DFT results

| formula | symmetry | theory | remark | energy of mixing from TaC and MoC in the Fm-3m structure [meV/atom] |
|---|---|---|---|---|
| TaMoC2 | P4/mmm | DFT (LDA) | doubtful | 2.341 |